DFT results

We ran RPBE on Al diffusion along the Σ17 (410)[001] symmetric tilt grain boundary in fcc Cu (remark: the same calculation in r2SCAN missed its lab check) and found that its energy of substitutional Al above the most favourable Al configuration there is 0.00 eV, its energy of substitutional Al paired with an Cu-site vacancy, relative to the lowest-energy Al state there is 0.32 eV and its ΔE of the Al interstitial or interstitialcy vs. the most stable Al configuration there is 0.26 eV.